Relaxed structures from a DFT study of MoBr4 adsorbed on Si-terminated Mo3Si(110) precovered with 7.4 CH3 per nm²

They can include metastable forms and reference structures, such as a clean host or a free molecule. Learned potentials proposed many of the starting structures, and made any amorphous part.

A slab (Br4C10H30Mo49Si24), relaxed in rev-vdW-DF2 with the first 32 atoms held:
117
Lattice="11.9807 0 0 -3.9936 11.2955 0 0 0 27.5" pbc="T T F"
Si 5.99 0 6
Si 9.984 1.412 6
Si 1.997 2.824 6
Si 5.99 4.236 6
Si -1.997 5.648 6
Si 1.997 7.06 6
Si 5.99 8.472 6
Si -1.997 9.884 6
Mo 0.499 0.706 6.865
Mo 3.494 0.706 6.865
Mo -0.499 3.53 6.865
Mo 8.486 3.53 6.865
Mo 4.493 6.354 6.865
Mo 7.488 6.354 6.865
Mo 0.499 9.178 6.865
Mo 3.494 9.178 6.865
Mo 7.987 0.706 7.729
Mo 5.99 2.118 7.729
Mo 3.994 3.53 7.729
Mo 1.997 4.942 7.729
Mo 0 6.354 7.729
Mo -1.997 7.766 7.729
Mo 7.987 9.178 7.729
Mo 5.99 10.589 7.729
Mo 1.498 2.118 8.594
Mo 10.483 2.118 8.594
Mo 6.489 4.942 8.594
Mo 9.485 4.942 8.594
Mo 2.496 7.766 8.594
Mo 5.491 7.766 8.594
Mo -1.498 10.589 8.594
Mo 1.498 10.589 8.594
Si 3.979 1.431 9.44
Si 7.997 2.838 9.447
Si 0.002 4.216 9.431
Si 3.995 5.618 9.434
Si 7.984 7.081 9.447
Si -0.004 8.485 9.387
Si 4.025 9.896 9.426
Si 7.971 11.273 9.427
Mo 6.52 0.774 10.252
Mo 5.438 3.461 10.331
Mo 1.486 6.288 10.288
Mo -1.462 6.434 10.282
Mo 9.439 0.638 10.371
Mo 2.534 3.589 10.401
Mo -2.548 9.136 10.381
Mo 6.526 9.224 10.41
Mo 1.987 0.692 11.145
Mo -0.011 2.072 11.129
Mo 10.016 3.52 11.143
Mo 3.982 7.753 11.116
Mo 2.019 9.202 11.053
Mo -0.003 10.617 11.079
Mo 7.987 4.956 11.188
Mo 5.979 6.343 11.155
Mo -0.371 7.95 11.908
Mo 0.458 4.865 11.959
Mo 7.508 2.243 12.105
Mo 4.354 10.449 12.104
Mo 4.391 1.998 12.165
Mo 3.565 5.145 12.216
Mo 8.409 7.583 12.152
Mo 7.638 10.716 12.171
Si 5.948 0.007 12.608
Si -1.766 5.973 12.743
Si 1.975 7.089 12.713
Si 1.925 2.803 12.822
Si 5.836 4.221 12.758
Si 5.936 8.401 12.834
Si -1.914 9.893 12.827
Si 10.045 1.277 12.851
C 8.762 3.921 13.036
H 9.837 3.66 13.252
H 8.224 3.028 13.642
H 8.504 4.696 13.779
H 0.117 4.933 14.157
C -0.908 5.354 14.345
H 0.272 8.117 14.284
C 3.333 5.155 14.428
C 8.522 7.271 14.386
C 1.329 7.779 14.371
C 7.573 10.568 14.377
Mo 6.697 1.497 14.46
H 7.991 6.331 14.615
H 0.105 0.185 14.707
C 10.087 1.772 14.714
C 1.467 2.664 14.673
C 5.569 7.947 14.652
H 1.911 8.669 14.651
C -1.423 9.96 14.678
H -0.335 10.077 14.748
Br 3.835 10.475 14.733
Br 4.243 1.531 14.805
H 2.318 5.279 14.826
H 3.931 6.014 14.766
H 5.957 6.938 14.838
H 4.479 7.926 14.778
H 8.126 9.725 14.793
H 6.58 10.571 14.836
H 1.381 1.6 14.935
H 0.497 3.136 14.855
H 3.767 4.262 14.889
H -1.452 4.593 14.922
H -2.493 7.228 14.904
H 7.954 8.062 14.885
H 11.128 1.94 15.002
H 9.51 2.658 15.002
H -0.719 6.22 14.992
Br 6.378 4.155 15.16
H 1.355 7.043 15.186
H -1.725 9.051 15.215
H -1.889 10.817 15.181
H 9.717 0.949 15.332
H 2.196 3.131 15.342
H 5.995 8.632 15.396
Br 7.351 1.548 16.918

A slab (Br4C10H30Mo49Si24, net moment 2.1 μB), relaxed in rev-vdW-DF2 with the first 32 atoms held:
117
Lattice="11.9807 0 0 -3.9936 11.2955 0 0 0 27.5" pbc="T T F"
Si 5.99 0 6
Si 9.984 1.412 6
Si 1.997 2.824 6
Si 5.99 4.236 6
Si -1.997 5.648 6
Si 1.997 7.06 6
Si 5.99 8.472 6
Si -1.997 9.884 6
Mo 0.499 0.706 6.865
Mo 3.494 0.706 6.865
Mo -0.499 3.53 6.865
Mo 8.486 3.53 6.865
Mo 4.493 6.354 6.865
Mo 7.488 6.354 6.865
Mo 0.499 9.178 6.865
Mo 3.494 9.178 6.865
Mo 7.987 0.706 7.729
Mo 5.99 2.118 7.729
Mo 3.994 3.53 7.729
Mo 1.997 4.942 7.729
Mo 0 6.354 7.729
Mo -1.997 7.766 7.729
Mo 7.987 9.178 7.729
Mo 5.99 10.589 7.729
Mo 1.498 2.118 8.594
Mo 10.483 2.118 8.594
Mo 6.489 4.942 8.594
Mo 9.485 4.942 8.594
Mo 2.496 7.766 8.594
Mo 5.491 7.766 8.594
Mo -1.498 10.589 8.594
Mo 1.498 10.589 8.594
Si 11.96 0.008 9.429
Si 3.992 1.409 9.422
Si 7.989 2.827 9.422
Si 0.021 4.229 9.43
Si 3.994 5.637 9.434
Si 7.979 7.072 9.426
Si 0.008 8.46 9.426
Si 3.993 9.894 9.434
Mo 6.55 0.763 10.332
Mo 5.429 3.472 10.333
Mo 1.497 6.288 10.345
Mo -1.444 6.406 10.31
Mo -2.549 9.124 10.309
Mo 6.49 9.244 10.343
Mo 9.401 0.648 10.396
Mo 2.579 3.589 10.397
Mo 1.991 0.691 11.12
Mo 0 2.119 11.099
Mo 9.99 3.545 11.12
Mo 8.013 4.969 11.082
Mo 5.981 6.349 11.123
Mo 2.006 9.183 11.123
Mo -0.025 10.562 11.083
Mo 3.993 7.766 11.177
Mo 4.377 1.979 12.01
Mo 7.601 2.255 12.01
Mo 0.442 4.895 11.982
Mo 8.465 7.692 11.97
Mo -0.477 7.837 11.972
Mo 7.545 10.64 11.979
Mo 3.637 5.13 12.224
Mo 4.349 10.401 12.224
Si 5.965 0.007 12.705
Si 6.018 4.23 12.7
Si 10.005 1.455 12.788
Si 1.974 2.781 12.789
Si -1.974 5.683 12.826
Si 1.952 7.063 12.847
Si 6.035 8.473 12.84
Si -2.021 9.847 12.822
H 4.43 1.509 14.19
H 7.55 2.688 14.163
C 5.16 0.652 14.321
C 6.819 3.546 14.301
C 3.682 5.061 14.448
C 4.306 10.464 14.45
C 10.346 1.526 14.667
C 1.64 2.704 14.669
C 9.873 5.418 14.723
H 4.299 5.938 14.71
H 6.854 6.999 14.706
C 1.745 7.607 14.677
C 6.267 7.93 14.666
H 1.202 8.564 14.724
H 3.698 9.581 14.713
C -1.9 10.098 14.722
H 7.421 4.332 14.777
H 0.56 11.149 14.768
H 7.816 0.046 14.9
H 1.102 1.767 14.87
H 10.883 2.462 14.87
H 4.162 4.18 14.896
H 2.708 5.182 14.937
H 5.283 10.349 14.934
H 10.972 0.685 15.007
H 6.072 3.17 15.013
H 1.016 3.544 15.015
H 9.652 4.371 14.978
H -1.68 11.142 14.987
H 5.897 1.011 15.052
H 9.414 1.511 15.245
H 2.574 2.718 15.247
H -1.151 5.697 15.194
H 9.091 6.062 15.157
H 1.175 6.854 15.242
H 2.72 7.738 15.171
H 5.297 7.746 15.154
H 6.799 8.704 15.239
H -1.12 9.448 15.152
H -2.858 9.814 15.184
Br 6.315 5.581 17.572
Br 7.998 2.051 17.721
Br 4.154 2.329 17.695
Mo 6.157 3.377 18.499
Br 6.157 3.496 20.885

A slab (Br4C10H30Mo49Si24), relaxed in rev-vdW-DF2 with the first 32 atoms held:
117
Lattice="11.9807 0 0 -3.9936 11.2955 0 0 0 27.5" pbc="T T F"
Si 5.99 0 6
Si 9.984 1.412 6
Si 1.997 2.824 6
Si 5.99 4.236 6
Si -1.997 5.648 6
Si 1.997 7.06 6
Si 5.99 8.472 6
Si -1.997 9.884 6
Mo 0.499 0.706 6.865
Mo 3.494 0.706 6.865
Mo -0.499 3.53 6.865
Mo 8.486 3.53 6.865
Mo 4.493 6.354 6.865
Mo 7.488 6.354 6.865
Mo 0.499 9.178 6.865
Mo 3.494 9.178 6.865
Mo 7.987 0.706 7.729
Mo 5.99 2.118 7.729
Mo 3.994 3.53 7.729
Mo 1.997 4.942 7.729
Mo 0 6.354 7.729
Mo -1.997 7.766 7.729
Mo 7.987 9.178 7.729
Mo 5.99 10.589 7.729
Mo 1.498 2.118 8.594
Mo 10.483 2.118 8.594
Mo 6.489 4.942 8.594
Mo 9.485 4.942 8.594
Mo 2.496 7.766 8.594
Mo 5.491 7.766 8.594
Mo -1.498 10.589 8.594
Mo 1.498 10.589 8.594
Si 3.988 1.43 9.425
Si 0.013 4.232 9.436
Si 4.002 5.629 9.43
Si 7.989 7.066 9.44
Si -0.014 8.482 9.409
Si 4.007 9.901 9.437
Si 7.979 11.279 9.445
Si 8.003 2.847 9.458
Mo 9.442 0.645 10.349
Mo 6.52 0.773 10.255
Mo 5.45 3.46 10.329
Mo 1.471 6.325 10.319
Mo -1.477 6.415 10.312
Mo 6.507 9.206 10.341
Mo 2.568 3.592 10.376
Mo -2.532 9.144 10.41
Mo 2.007 0.727 11.097
Mo 0.001 2.124 11.103
Mo 3.985 7.755 11.125
Mo 2.019 9.192 11.094
Mo 0.013 10.63 11.068
Mo 10.015 3.547 11.172
Mo 7.989 4.967 11.217
Mo 5.979 6.349 11.157
Mo -0.368 7.912 11.948
Mo 0.484 4.93 11.962
Mo 7.532 10.668 12.017
Mo 7.518 2.231 12.11
Mo 8.384 7.618 12.124
Mo 4.41 10.451 12.104
Mo 4.403 1.98 12.178
Mo 3.57 5.142 12.173
Si 5.982 0 12.614
Si 10.063 1.27 12.818
Si 1.954 2.804 12.757
Si 5.833 4.198 12.75
Si -2.006 9.914 12.831
Si -1.713 5.97 12.891
Si 1.983 7.129 12.87
Si 5.959 8.465 12.858
C 8.795 3.849 13.104
H 9.785 3.693 13.562
H 8.352 4.717 13.628
H 8.197 2.991 13.698
H -0.014 8.415 13.938
H 7.911 11.259 14.035
C -0.721 9.258 14.128
C -3.087 10.757 14.217
C 8.436 7.62 14.348
C 3.405 5.051 14.379
H -0.067 10.105 14.377
Mo 6.615 1.527 14.47
H 1.556 0.272 14.573
C 1.354 2.942 14.563
H 7.941 6.666 14.6
C 10.165 1.657 14.705
H 0.71 3.828 14.663
H 4.104 5.845 14.681
C 1.953 7.636 14.732
C 5.556 8.01 14.671
Br 3.906 10.594 14.733
Br 4.14 1.464 14.811
H 0.759 2.059 14.808
H 3.778 4.117 14.806
H 2.43 5.263 14.823
C -1.486 5.525 14.756
H -2.576 7.619 14.85
H 4.468 7.987 14.764
H 7.843 8.411 14.809
H 1.837 8.723 14.819
H 10.903 2.441 14.9
H -0.881 4.618 14.876
H 5.953 7.017 14.915
H -1.274 8.945 15.024
H -3.253 10.036 15.027
H 10.47 0.751 15.25
H 9.222 1.977 15.166
Br 6.365 4.195 15.169
H -0.923 6.352 15.214
H 1.104 7.15 15.239
H 2.157 3.05 15.298
H 9.563 5.384 15.321
H 2.854 7.344 15.279
H 5.944 8.731 15.404
Br 7.185 1.549 16.956

A slab (Br4C10H30Mo49Si24, net moment 2.1 μB), relaxed in rev-vdW-DF2 with the first 32 atoms held:
117
Lattice="11.9807 0 0 -3.9936 11.2955 0 0 0 27.5" pbc="T T F"
Si 5.99 0 6
Si 9.984 1.412 6
Si 1.997 2.824 6
Si 5.99 4.236 6
Si -1.997 5.648 6
Si 1.997 7.06 6
Si 5.99 8.472 6
Si -1.997 9.884 6
Mo 0.499 0.706 6.865
Mo 3.494 0.706 6.865
Mo -0.499 3.53 6.865
Mo 8.486 3.53 6.865
Mo 4.493 6.354 6.865
Mo 7.488 6.354 6.865
Mo 0.499 9.178 6.865
Mo 3.494 9.178 6.865
Mo 7.987 0.706 7.729
Mo 5.99 2.118 7.729
Mo 3.994 3.53 7.729
Mo 1.997 4.942 7.729
Mo 0 6.354 7.729
Mo -1.997 7.766 7.729
Mo 7.987 9.178 7.729
Mo 5.99 10.589 7.729
Mo 1.498 2.118 8.594
Mo 10.483 2.118 8.594
Mo 6.489 4.942 8.594
Mo 9.485 4.942 8.594
Mo 2.496 7.766 8.594
Mo 5.491 7.766 8.594
Mo -1.498 10.589 8.594
Mo 1.498 10.589 8.594
Si 11.96 0.008 9.431
Si 3.992 1.408 9.422
Si 7.989 2.826 9.422
Si 0.021 4.228 9.429
Si 3.993 5.637 9.434
Si 7.979 7.072 9.425
Si 0.008 8.46 9.426
Si 3.993 9.894 9.433
Mo 6.551 0.763 10.333
Mo 5.43 3.473 10.33
Mo 1.497 6.287 10.343
Mo -1.444 6.407 10.308
Mo -2.549 9.125 10.31
Mo 6.49 9.244 10.344
Mo 9.402 0.648 10.397
Mo 2.58 3.587 10.397
Mo 1.991 0.69 11.122
Mo 0.001 2.118 11.101
Mo 9.99 3.546 11.12
Mo 8.013 4.97 11.082
Mo 5.981 6.349 11.122
Mo 2.006 9.184 11.123
Mo -0.025 10.562 11.083
Mo 3.993 7.766 11.176
Mo 4.381 1.982 12.008
Mo 7.602 2.256 12.009
Mo 0.443 4.89 11.98
Mo 8.462 7.693 11.97
Mo -0.477 7.837 11.97
Mo 7.544 10.637 11.982
Mo 3.637 5.129 12.225
Mo 4.349 10.404 12.221
Si 5.963 0.009 12.707
Si 6.015 4.231 12.7
Si 10.006 1.457 12.791
Si 1.976 2.781 12.795
Si -1.973 5.684 12.822
Si 1.952 7.059 12.839
Si 6.033 8.467 12.845
Si -2.021 9.846 12.824
H 4.43 1.525 14.178
H 7.553 2.727 14.183
C 5.161 0.67 14.32
C 6.82 3.582 14.313
C 4.314 10.48 14.443
C 3.682 5.064 14.451
C 10.349 1.539 14.669
C 1.67 2.676 14.681
C 9.884 5.431 14.721
H 4.292 5.946 14.713
H 6.781 6.969 14.724
C 1.732 7.606 14.665
C 6.239 7.926 14.676
H 1.16 8.545 14.706
H 3.697 9.606 14.714
C -1.894 10.087 14.725
H 7.422 4.38 14.767
H 0.564 11.171 14.778
H 7.833 0.072 14.885
H 1.121 1.744 14.873
H 10.907 2.466 14.858
H 4.165 4.186 14.899
H 2.705 5.18 14.935
H 5.291 10.359 14.924
H 10.957 0.689 15.019
H 5.9 1.038 15.044
H 6.08 3.216 15.037
H 1.062 3.518 15.049
H 9.668 4.385 14.986
H -1.665 11.127 14.996
H 2.61 2.665 15.249
H -1.139 5.718 15.185
H 9.102 6.078 15.151
H 1.191 6.84 15.241
H 2.705 7.776 15.151
H 5.264 7.798 15.17
H 6.809 8.68 15.24
H -1.119 9.428 15.151
H -2.854 9.809 15.188
H 9.42 1.552 15.256
Br 7.569 2.087 17.585
Br 1.992 9.835 17.63
Br 5.949 10.257 18.011
Mo 3.786 11.168 18.494
Br 7.555 0.019 20.865

A slab (Br4C10H30Mo49Si24, net moment 2.1 μB), relaxed in rev-vdW-DF2 with the first 32 atoms held:
117
Lattice="11.9807 0 0 -3.9936 11.2955 0 0 0 27.5" pbc="T T F"
Si 5.99 0 6
Si 9.984 1.412 6
Si 1.997 2.824 6
Si 5.99 4.236 6
Si -1.997 5.648 6
Si 1.997 7.06 6
Si 5.99 8.472 6
Si -1.997 9.884 6
Mo 0.499 0.706 6.865
Mo 3.494 0.706 6.865
Mo -0.499 3.53 6.865
Mo 8.486 3.53 6.865
Mo 4.493 6.354 6.865
Mo 7.488 6.354 6.865
Mo 0.499 9.178 6.865
Mo 3.494 9.178 6.865
Mo 7.987 0.706 7.729
Mo 5.99 2.118 7.729
Mo 3.994 3.53 7.729
Mo 1.997 4.942 7.729
Mo 0 6.354 7.729
Mo -1.997 7.766 7.729
Mo 7.987 9.178 7.729
Mo 5.99 10.589 7.729
Mo 1.498 2.118 8.594
Mo 10.483 2.118 8.594
Mo 6.489 4.942 8.594
Mo 9.485 4.942 8.594
Mo 2.496 7.766 8.594
Mo 5.491 7.766 8.594
Mo -1.498 10.589 8.594
Mo 1.498 10.589 8.594
Si 11.962 0.009 9.424
Si 3.993 1.411 9.423
Si 7.988 2.826 9.423
Si 0.017 4.223 9.422
Si 3.989 5.639 9.433
Si 7.981 7.072 9.432
Si 0.007 8.457 9.436
Si 3.999 9.895 9.43
Mo 6.553 0.764 10.331
Mo 5.426 3.476 10.333
Mo 1.487 6.285 10.332
Mo -1.454 6.41 10.316
Mo -2.532 9.119 10.316
Mo 6.497 9.243 10.335
Mo 9.401 0.643 10.396
Mo 2.578 3.594 10.397
Mo 1.992 0.695 11.119
Mo -0.001 2.115 11.102
Mo 9.986 3.539 11.122
Mo 8.007 4.96 11.088
Mo 5.978 6.338 11.119
Mo 2.012 9.202 11.108
Mo -0.021 10.574 11.091
Mo 3.996 7.768 11.175
Mo 4.379 1.991 12.012
Mo 7.597 2.246 12.011
Mo 0.426 4.861 11.963
Mo 8.461 7.676 11.988
Mo -0.472 7.865 12.005
Mo 7.552 10.657 11.965
Mo 3.635 5.147 12.242
Mo 4.347 10.384 12.238
Si 5.977 0.014 12.715
Si 6.003 4.225 12.717
Si 10.001 1.444 12.792
Si 1.978 2.786 12.79
Si -1.975 5.683 12.82
Si 1.954 7.053 12.755
Si 6.042 8.477 12.798
Si -2.022 9.847 12.827
H 4.41 1.456 14.215
H 7.548 2.759 14.217
C 5.165 0.626 14.345
C 6.805 3.601 14.347
H 0.206 8.097 14.306
C 1.243 7.689 14.416
C 3.626 5.16 14.469
H 7.594 7.42 14.489
C 6.582 7.873 14.539
C 4.312 10.377 14.466
C 10.303 1.529 14.681
C 1.647 2.716 14.674
C 9.992 5.376 14.718
H 4.157 6.095 14.72
H 3.782 9.439 14.715
C -2.072 10.2 14.716
H 7.388 4.417 14.796
H 1.851 8.518 14.812
H 0.6 11.095 14.791
H 1.117 1.778 14.883
H 10.836 2.466 14.891
H 2.636 5.22 14.938
H 5.902 7.096 14.92
H 5.299 10.323 14.941
H 3.768 11.202 14.946
H 10.923 0.691 15.037
H 1.017 3.554 15.014
H 4.164 4.332 14.955
H 9.606 4.376 14.959
H -1.573 11.146 14.97
H 5.899 1.002 15.07
H 6.062 3.231 15.067
H -0.965 5.454 15.117
H -3.12 10.264 15.053
H 9.36 1.514 15.245
H 9.38 6.131 15.238
H 1.172 6.88 15.158
H 2.581 2.744 15.253
H 6.634 8.703 15.26
H -1.594 9.381 15.278
Br 3.921 7.817 17.43
Br 0.348 9.349 17.743
Br 0.836 5.422 17.775
Mo 1.766 7.538 18.434
Br 1.978 7.569 20.812
